Computed values

loss of neutral SiH₃ from P(SiH₃)₂⁻ to form P(SiH₃)⁻ in the gas phase | ωB97M-V//ωB97X-D3(BJ) (remark: not checked against measurements) | 0 K dissociation energy: 3.65 eV
amorphous Ta₂O₅ with 4.7×10¹⁴ OH/cm², reaction Ru(EtCp)2 → Ru(EtCp)* + EtCp* (Ru(EtCp)2 = bis(ethylcyclopentadienyl)ruthenium), surface cell area 1.27 nm² | rev-vdW-DF2//r2SCAN+rVV10 (remark: r2SCAN+rVV10 missed its lab check on barriers; a lower path may exist; one patch of a glass that a learned potential made; the slab has a lower form) | activation barrier relative to the adsorbed state: 3.02 eV | transition-state energy referenced to the reactants at infinite separation: 1.82 eV
Cu(NH₃)₃(H₂O)+ + NH₃ = Cu(NH₃)₄+ + H₂O (aqueous) | r2SCAN-D4/SMD//B3LYP-D4 with 12 explicit outer waters (remark: the same calculation in ωB97M-V/SMD missed its lab check; the method's mean absolute error on like measurements is 1.9 log units) | log₁₀ K_bind (25 °C): 0.2
3C-SiC:Bi (F-43m, [Bi] = 3.0×10²¹ cm⁻³, 6.25% of C sites), neutral dopants arranged periodically, fixed undoped r2SCAN cell, without spin-orbit interaction | TASK on r2SCAN geometries (remark: the same calculation in HSE06 missed its lab check) | optical effective mass for the same electron doping modeled by a rigid Fermi-level shift in the undoped host: 0.385 m₀ | unscreened intraband plasma energy ħω_p of the dopant-free host with the Fermi level rigidly shifted to the same electron density: 3.29 eV
zinc blende Ga₀.₇₅Sc₀.₂₅N with O on 6.25% of the anion sites and compensating vacancies on 2.08% of the cation sites, fully relaxed, single Ga₃₅Sc₁₂N₄₅O₃ SQS | HSE06 on r2SCAN+rVV10 geometries (remark: not checked against measurements) | E_VBM − E_VBM(wurtzite), aligned at the anions: 0.05 eV | conduction-band offset relative to the wurtzite phase, aligned at the anions: -0.21 eV
slab of Si(111) whose top-layer atoms are each capped with one H, etch step (*Si)3SiH + CF3(g) → (*Si)3Si• + CHF3(g) (CF3• taking H), cell area 1.15 nm² | r2SCAN+rVV10 (remark: not checked against measurements) | energy of adsorption before reaction (negative = favourable): -0.18 eV | reaction energy from separated reactants to separated products: -1.13 eV | reaction energy from separated reactants to adsorbed products: -1.30 eV | energy required to desorb the volatile reaction product: 0.16 eV
a-InGaZnO₄ at a low density of 4.75 g/cm³, Zn atom (bonded to 4 O at 1.94 to 2.01 Å), undefected host, quenched structure no. 7 | r2SCAN meta-GGA (remark: such values missed their lab check; a learned potential made the glass; the sign means little, as η is near 1) | ⁶⁷Zn quadrupolar coupling constant C_Q: -14.0 MHz | quadrupolar asymmetry: 1
B4 zinc oxide, F_O-N_O, charge 0, Cs symmetry, local vibrational mode: the 3rd highest of 4, in a phonon gap | r2SCAN meta-GGA (remark: its lab check passed, but had no case like this) | vibrational frequency in the harmonic approximation: 282 1/cm | ω_harm (72-site cell, 1 k-point): 274 1/cm